First-principles data

[N12] YLiTl2I6 in Fm-3m, cubic (remark: without LO-TO splitting): highest zone-center phonon = 220 cm-1